{"compound": "Cd5Te4I2", "space_group": "Cm", "method": "r2SCAN meta-GGA", "density-of-states mass of the electrons [mₑ]": 0.17, "electron mass in the lightest direction [mₑ]": 0.16, "electron mass in the heaviest direction [mₑ]": 0.20, "electrons' distance to the next band at their edge [eV]": 0.85, "density-of-states mass of the holes [mₑ]": 2.44, "hole mass in the lightest direction [mₑ]": 0.55}
{"compound": "KCaI3", "space_group": "Pnma", "method": "r2SCAN+rVV10", "density-of-states mass of the electrons [mₑ]": 3.61, "electron mass in the lightest direction [mₑ]": 1.24, "electron mass in the heaviest direction [mₑ]": 2.30, "electrons' distance to the next band at their edge [eV]": 0.01, "density-of-states mass of the holes [mₑ]": 2.39, "hole mass in the lightest direction [mₑ]": 1.42}
{"compound": "Na2PdH6", "space_group": "Fm-3m", "method": "r2SCAN meta-GGA", "density-of-states mass of the electrons [mₑ]": 0.92, "electron mass in the lightest direction [mₑ]": 0.44, "electron mass in the heaviest direction [mₑ]": 0.44, "electrons' distance to the next band at their edge [eV]": 3.84, "density-of-states mass of the holes [mₑ]": 8.70, "hole mass in the lightest direction [mₑ]": 1.12}
{"compound": "KCu3Se2", "space_group": "C2/m", "method": "r2SCAN+rVV10", "density-of-states mass of the electrons [mₑ]": 0.20, "electron mass in the lightest direction [mₑ]": 0.17, "electron mass in the heaviest direction [mₑ]": 0.28, "electrons' distance to the next band at their edge [eV]": 0.91, "density-of-states mass of the holes [mₑ]": 2.51, "hole mass in the lightest direction [mₑ]": 0.24}
{"compound": "ZrSe2Cl2", "space_group": "C2/m", "method": "r2SCAN+rVV10", "density-of-states mass of the electrons [mₑ]": 1.39, "electron mass in the lightest direction [mₑ]": 0.21, "electron mass in the heaviest direction [mₑ]": 2.17, "electrons' distance to the next band at their edge [eV]": 0.44, "density-of-states mass of the holes [mₑ]": 4.35, "hole mass in the lightest direction [mₑ]": 0.58}
{"compound": "CaSb2O6", "space_group": "P321", "method": "r2SCAN meta-GGA", "density-of-states mass of the electrons [mₑ]": 0.38, "electron mass in the lightest direction [mₑ]": 0.38, "electron mass in the heaviest direction [mₑ]": 0.41, "electrons' distance to the next band at their edge [eV]": 2.44, "density-of-states mass of the holes [mₑ]": 15.93, "hole mass in the lightest direction [mₑ]": 6.19}
{"compound": "SrZnO2", "space_group": "Pnma", "method": "r2SCAN meta-GGA", "density-of-states mass of the electrons [mₑ]": 0.34, "electron mass in the lightest direction [mₑ]": 0.31, "electron mass in the heaviest direction [mₑ]": 0.39, "electrons' distance to the next band at their edge [eV]": 1.68, "density-of-states mass of the holes [mₑ]": 7.08, "hole mass in the lightest direction [mₑ]": 0.84}
{"compound": "cubic pyrochlore Ca2Nb2O7", "method": "r2SCAN meta-GGA", "density-of-states mass of the electrons [mₑ]": 1.16, "electron mass in the lightest direction [mₑ]": 0.79, "electron mass in the heaviest direction [mₑ]": 0.79, "electrons' distance to the next band at their edge [eV]": 0.00, "density-of-states mass of the holes [mₑ]": 5.06, "hole mass in the lightest direction [mₑ]": 2.78}
{"compound": "ScSeI", "space_group": "Pmmn", "method": "r2SCAN+rVV10", "density-of-states mass of the electrons [mₑ]": 3.239, "electron mass in the lightest direction [mₑ]": 1.21, "electron mass in the heaviest direction [mₑ]": 3.98, "electrons' distance to the next band at their edge [eV]": 0.00, "density-of-states mass of the holes [mₑ]": 0.59, "hole mass in the lightest direction [mₑ]": 0.237}
{"compound": "CaHgO2", "space_group": "R-3m", "method": "r2SCAN meta-GGA", "density-of-states mass of the electrons [mₑ]": 0.76, "electron mass in the lightest direction [mₑ]": 0.33, "electron mass in the heaviest direction [mₑ]": 1.14, "electrons' distance to the next band at their edge [eV]": 3.90, "density-of-states mass of the holes [mₑ]": 2.80, "hole mass in the lightest direction [mₑ]": 0.91}
{"compound": "SbBr3", "space_group": "R3c", "method": "r2SCAN+D3", "density-of-states mass of the electrons [mₑ]": 3.433, "electron mass in the lightest direction [mₑ]": 0.732, "electron mass in the heaviest direction [mₑ]": 0.925, "electrons' distance to the next band at their edge [eV]": 0.56, "density-of-states mass of the holes [mₑ]": 0.582, "hole mass in the lightest direction [mₑ]": 0.607}
{"compound": "LiSr2Be(B2O5)(BO3)", "space_group": "P21/c", "method": "r2SCAN meta-GGA", "density-of-states mass of the electrons [mₑ]": 0.56, "electron mass in the lightest direction [mₑ]": 0.52, "electron mass in the heaviest direction [mₑ]": 0.64, "electrons' distance to the next band at their edge [eV]": 1.14, "density-of-states mass of the holes [mₑ]": 14.93, "hole mass in the lightest direction [mₑ]": 8.67}
{"compound": "KBa2SbO", "space_group": "P4/mmm", "method": "r2SCAN+rVV10", "density-of-states mass of the electrons [mₑ]": 0.25, "electron mass in the lightest direction [mₑ]": 0.10, "electron mass in the heaviest direction [mₑ]": 0.46, "electrons' distance to the next band at their edge [eV]": 0.80, "density-of-states mass of the holes [mₑ]": 0.81, "hole mass in the lightest direction [mₑ]": 0.28}
{"compound": "LiIn2SbSe2", "space_group": "I-4m2", "method": "r2SCAN+rVV10", "density-of-states mass of the electrons [mₑ]": 0.09, "electron mass in the lightest direction [mₑ]": 0.09, "electron mass in the heaviest direction [mₑ]": 0.11, "electrons' distance to the next band at their edge [eV]": 2.33, "density-of-states mass of the holes [mₑ]": 1.53, "hole mass in the lightest direction [mₑ]": 0.36}
{"compound": "TlAlTiO4", "space_group": "Imm2", "method": "r2SCAN meta-GGA", "density-of-states mass of the electrons [mₑ]": 0.62, "electron mass in the lightest direction [mₑ]": 0.52, "electron mass in the heaviest direction [mₑ]": 0.81, "electrons' distance to the next band at their edge [eV]": 0.69, "density-of-states mass of the holes [mₑ]": 10.40, "hole mass in the lightest direction [mₑ]": 4.07}
{"compound": "Tl2CdHfSe4", "space_group": "C2/c", "method": "r2SCAN+rVV10", "density-of-states mass of the electrons [mₑ]": 1.11, "electron mass in the lightest direction [mₑ]": 0.32, "electron mass in the heaviest direction [mₑ]": 3.21, "electrons' distance to the next band at their edge [eV]": 0.63, "density-of-states mass of the holes [mₑ]": 0.32, "hole mass in the lightest direction [mₑ]": 0.13}